Rb2Fe2Ta4O13 [C2/m] / r²SCAN / largest on-site spin moment: 3.640 Bohr magnetons
RbVNiO6 [Imma] / HSEsol / largest on-site spin moment: 0.734 Bohr magnetons
Ba2CaIrO6 [Fm-3m], under uniaxial strain of +2.4% in the [001] direction, other dimensions fixed / r²SCAN (remark: not the ground state) / largest on-site spin moment: 1.623 Bohr magnetons
Bi2Co2Al2O9 [Pbam] / r²SCAN / largest on-site spin moment: 0.000 Bohr magnetons